Calculated properties

Formula & Case & Method & Remark & Activation energy relative to the separately adsorbed reactants [eV] \\
\hline
MoF$_5$* + Si* → MoF$_4$* + SiF* on Mo(110) predosed to 10.7 Si per nm² & surface cell area 1.12 nm² & optB88-vdW//rev-vdW-DF2 & the same calculation in rev-vdW-DF2 missed its lab check on clean surfaces' barriers; a ligand has nearly left the adsorbed molecule; an adsorbed state may be short-lived; the surface itself rearranges; the path may rise further; only an estimate, as no saddle converged & 1.13 \\
cyclo[CCCH$_2$CH$_2$CH(O)CCH$_2$CH](ads) + O(ads) → cyclo[CCCH$_2$CH$_2$CH(O)CCHCH](ads) + OH(ads) on Ir(100) & - & rev-vdW-DF2 & this method missed its lab check & 1.06 \\
cyclo[CCCH$_2$CHCHCHCHCH](ads) + O(ads) → cyclo[CCCH$_2$CHCCHCHCH](ads) + OH(ads) on Rh(100) & - & rev-vdW-DF2 & this method missed its lab check & 1.36 \\
reaction Ti(CH3)2Cp2* + H* → Ti(CH3)2(Cp)* + CpH* on Si-terminated C49-TiSi2(021) (axes a < c < b) & - & r2SCAN+rVV10//rev-vdW-DF2 & the same calculation in rev-vdW-DF2 missed its lab check; the saddle is only one stage's, and another may be higher; the barrier may be far too high, as the path may not begin at the reactant's lowest pose; DFT didn't follow the whole path & 2.14 \\
elementary step Hf(NH)F* + H* → Hf(NH)* + HF* on Hf/N-terminated HfN(100) & - & optB88-vdW//rev-vdW-DF2 & the same calculation in rev-vdW-DF2 missed its lab check; freeing the products takes more than this barrier; the path's real top is probably higher; a lower minimum lies just before the saddle; only an estimate, as no saddle converged; a reactant or product has no intact minimum & 3.12 \\
reaction WH2Cp2* + H* → WHCp2* + H2* on W(110) & - & r2SCAN+rVV10//rev-vdW-DF2 & the same calculation in rev-vdW-DF2 missed its lab check; an adsorbate's ring lies on the surface, and has nearly left its metal; the barrier may be far too high, as the path may not begin at the reactant's lowest pose & 1.97 \\
the reaction H2O* + I* → HI* + OH* on Si-terminated HfSi(210) (axes b < c < a) & - & RPBE//rev-vdW-DF2 & a lower minimum lies just before the saddle & 1.08 \\
reaction TaHCp2(NH)* + H* → TaCp2(NH)* + H2* on N-terminated ε-TaN(10-11) & - & r2SCAN+rVV10//rev-vdW-DF2 & the same calculation in rev-vdW-DF2 missed its lab check; the barrier may be far too high, as the path may not begin at the reactant's lowest pose; the path's real top is probably higher; probably too high; only an estimate, as no saddle converged; a reactant or product has no intact minimum & 2.05 \\
reaction Ni(acac)* + H* → Ni* + Hacac* on Al-terminated Ni2Al3(10-11) & Hacac: acetylacetone (enol), acac: acetylacetonate & r2SCAN+rVV10//rev-vdW-DF2 & the same calculation in rev-vdW-DF2 missed its lab check; the barrier may be far too high, as the path may not begin at the reactant's lowest pose; only an estimate, as no saddle converged & 2.21 \\
reaction Ru(MeCp)2* + O* → Ru(cyclo[C(CH2)CHCHCHCH])(MeCp)* + OH* on Ru(0001) precovered with 7.5 O per nm² & surface cell area 1.59 nm² & r2SCAN+rVV10//rev-vdW-DF2 & the same calculation in rev-vdW-DF2 missed its lab check on clean surfaces' barriers & 1.70 \\
the reaction MoI4* + Si* → MoI3* + SiI* on Si-terminated tetragonal MoSi2(112) precovered with 16.9 Si per nm² & 1.24 nm² cell & rev-vdW-DF2 & this method missed its lab check on clean surfaces' barriers; the surface itself rearranges; the layer rearranges into a lower form than its reference; the layer has a lower arrangement that the search missed; the barrier may be too high, as the path starts above the reactants' lowest state & 1.19 \\
reaction H2O* + O* → 2 OH* on Al-terminated D023-ZrAl3(110) & - & rev-vdW-DF2 & this method missed its lab check; the barrier may be too low, as DFT didn't follow the whole path & 0.19 \\